Simulation summary

Q: What does LAK on r2SCAN geometries give for an H atom (neighbours Zn at 1.73 Å (which has 4 O), Zn at 2.00 Å (4 O); nearest O at 2.56 and 2.62 Å) with the most spin in its sphere at interstitial H (charge 0; as H on metal; nearest metals Zn at 1.7 Å, Zn at 2.0 Å, Ga at 3.0 Å, Ga at 3.1 Å and Ga at 3.1 Å) in amorphous ternary oxide containing gallium and zinc in a mole ratio of 1 to 1 (remark: a learned potential made the glass; this form is never the stable one in HSE06)?
A: The Ns↑ − Ns↓ in the atom's PAW sphere is 0.198 electrons.

Q: What does LAK on r2SCAN geometries give for a Ga atom (neighbours O at 1.82, 1.85 and 1.87 Å; nearest metal Zn at 2.88 Å; 1.65 Å from the defect) with the most spin in its sphere at an O vacancy (charge +1; the missing O was bonded to 1 In and 2 Ga; nearest metals Ga at 1.7 Å, In at 2.2 Å, Ga at 2.5 Å, Zn at 3.0 Å and Ga at 3.5 Å) in amorphous InGaZnO4 of low density (5.53 g/cm³) (remark: a learned potential made the glass; it may ionize in a larger cell; this form is never the stable one in HSE06)?
A: The Ns↑ − Ns↓ in the atom's PAW sphere is 0.095 electrons, the p-electron spin moment of the atom within its PAW sphere is 0.094 electrons and the d-orbital spin population in the atom's PAW sphere is 0.008 electrons.

Q: What does r²SCAN give for an O atom (neighbours Zn at 1.94 Å (which has 3 O), Zn at 2.07 Å (4 O), In at 2.12 Å (5 O), In at 2.22 Å (6 O); 2.93 Å from the defect) at an O vacancy (charge +1; the missing O was bonded to 1 In and 3 Zn; nearest metals Zn at 1.8 Å, Zn at 2.0 Å, Zn at 2.4 Å, In at 2.6 Å and Zn at 3.1 Å) in amorphous ternary oxide containing indium and zinc in a mole ratio of 1 to 3 (remark: a learned potential made the glass; it may ionize in a larger cell; this form is never the stable one in HSE06)?
A: The Ns↑ − Ns↓ in the atom's PAW sphere is 0.005 electrons and the p-electron spin moment of the atom within its PAW sphere is 0.031 electrons.

Q: What does HSE06 on r2SCAN geometries give for a Ga atom (neighbours O at 1.83, 1.87, 1.87 and 1.88 Å; nearest metal Ga at 2.97 Å; 4.08 Å from the defect) at an O vacancy holding one H (charge 0; as H on metal; the missing O was bonded to 3 Ga; nearest metals Ga at 2.2 Å, Ga at 2.4 Å, Ga at 2.6 Å, Ga at 3.1 Å and Ga at 3.3 Å) in non-crystalline Ga2O3 (remark: a learned potential made the glass; this form is never the stable one in HSE06)?
A: The Ns↑ − Ns↓ in the atom's PAW sphere is 0.002 electrons, the p-electron spin moment of the atom within its PAW sphere is 0.003 electrons and the d-orbital spin population in the atom's PAW sphere is 0.001 electrons.

Q: What does r²SCAN give for an In atom (neighbours O at 2.06, 2.06, 2.13, 2.15 and 2.46 Å; nearest metal Zn at 2.77 Å; 2.12 Å from the defect) at an O vacancy (charge +1; the missing O was bonded to 3 In and 1 Zn; nearest metals Zn at 1.8 Å, In at 2.1 Å, In at 2.1 Å, In at 2.9 Å and In at 3.1 Å) in amorphous In-Zn oxide (In:Zn = 1:1) (remark: a learned potential made the glass; it may ionize in a larger cell; this form is never the stable one in HSE06)?
A: The Ns↑ − Ns↓ in the atom's PAW sphere is -0.001 electrons, the p-electron spin moment of the atom within its PAW sphere is 0.003 electrons and the d-orbital spin population in the atom's PAW sphere is 0.007 electrons.

Q: What does HSE06 on r2SCAN geometries give for an In atom (neighbours O at 2.04, 2.07, 2.11, 2.15 and 2.31 Å; nearest metal Ga at 3.03 Å; 5.08 Å from the defect) at an O vacancy (charge +1; the missing O was bonded to 2 In and 1 Ga; nearest metals In at 2.0 Å, In at 3.0 Å, Ga at 3.1 Å, Ga at 3.2 Å and Ga at 3.3 Å) in amorphous ternary oxide containing indium and gallium in a mole ratio of 1 to 1 (remark: a learned potential made the glass; this form is never the stable one in HSE06)?
A: The Ns↑ − Ns↓ in the atom's PAW sphere is 0.004 electrons, the p-electron spin moment of the atom within its PAW sphere is 0.002 electrons and the d-orbital spin population in the atom's PAW sphere is 0.001 electrons.

Q: What does LAK on r2SCAN geometries give for an In atom (neighbours O at 2.07, 2.11, 2.13, 2.17 and 2.23 Å; nearest metal Ga at 3.09 Å; 5.04 Å from the defect) at an O vacancy holding one H (charge 0; as H on metal; the missing O was bonded to 3 In and 1 Ga; nearest metals Ga at 2.2 Å, In at 2.4 Å, In at 2.5 Å, In at 2.6 Å and Zn at 3.1 Å) in amorphous In-Ga-Zn oxide (In:Ga:Zn = 1:2:1) (remark: a learned potential made the glass; it may ionize in a larger cell; this form is never the stable one in HSE06)?
A: The Ns↑ − Ns↓ in the atom's PAW sphere is 0.003 electrons, the p-electron spin moment of the atom within its PAW sphere is 0.000 electrons and the d-orbital spin population in the atom's PAW sphere is 0.000 electrons.

Task: estimate the HSE06 on r2SCAN geometries result for a Ga atom (neighbours O at 1.86, 1.88 and 1.91 Å; nearest metal Zn at 2.81 Å; 1.92 Å from the defect) with the most spin in its sphere at an O vacancy (charge +1; the missing O was bonded to 2 Ga and 1 Zn; nearest metals Ga at 1.9 Å, Zn at 2.3 Å, Ga at 2.4 Å, Ga at 2.9 Å and Ga at 3.3 Å) in amorphous ternary oxide containing gallium and zinc in a mole ratio of 2 to 1 (remark: a learned potential made the glass; this form is never the stable one in HSE06).
Answer: Ns↑ − Ns↓ in the atom's PAW sphere 0.136 electrons, p-electron spin moment of the atom within its PAW sphere 0.113 electrons and d-orbital spin population in the atom's PAW sphere 0.008 electrons